First-principles data

Crystal; Symmetry; Theory; Result; observed
CdO; Fm-3m; PBE; "density 7.87 g/cm³; energy above competing phases -620 meV/atom; cohesive energy 2.94 eV/atom; states at Fermi level 0.05 per eV per atom"; density = 8.21 g/cm³ (halite type), cohesive energy = 148 kcal/mol (six-coordinate structure)
PTcTi; P-62m; PBE; "density 7.02 g/cm³; energy above competing phases -186 meV/atom; cohesive energy 6.23 eV/atom; states at Fermi level 0.66 per eV per atom"; -
As2Cu3Rb3; P63mc; r2SCAN+rVV10; "density 4.22 g/cm³; energy above competing phases 59 meV/atom; cohesive energy 2.92 eV/atom"; -
SiTi2Zr; I-4; r2SCAN; "density 4.99 g/cm³; energy above competing phases 135 meV/atom; cohesive energy 5.43 eV/atom; states at Fermi level 0.91 per eV per atom"; -
F8SbY; P-1; r2SCAN+rVV10; "density 4.76 g/cm³; cohesive energy 4.58 eV/atom"; -
Cl3La2N; Ibam; r2SCAN; "density 4.46 g/cm³; energy above competing phases -76 meV/atom; cohesive energy 5.31 eV/atom"; -
Ga12Mg11O44Y10; P-1; r2SCAN; "density 4.82 g/cm³; energy above competing phases 46 meV/atom; cohesive energy 5.76 eV/atom"; -
GaPtSi; F-43m; r2SCAN; "density 9.74 g/cm³; energy above competing phases 26 meV/atom; cohesive energy 4.94 eV/atom; states at Fermi level 0.34 per eV per atom"; -
V5Si3; P63/mcm; r2SCAN; "density 5.36 g/cm³; energy above competing phases 45 meV/atom; cohesive energy 5.25 eV/atom; states at Fermi level 0.56 per eV per atom"; density = 5.27 g/cm³ (hexagonal, stabilized by carbon, boron or nitrogen)
Y3H5Se; P4/nmm; r2SCAN+rVV10; "density 4.83 g/cm³; energy above competing phases 40 meV/atom; cohesive energy 4.12 eV/atom; states at Fermi level 0.14 per eV per atom"; -
NaCuO2; Cmcm; r2SCAN; "density 4.30 g/cm³; energy above competing phases 18 meV/atom; cohesive energy 3.80 eV/atom"; -
Ni3Sc2Sn2; P-4m2; r2SCAN; "density 7.13 g/cm³; energy above competing phases -8 meV/atom; cohesive energy 4.67 eV/atom; states at Fermi level 0.54 per eV per atom"; -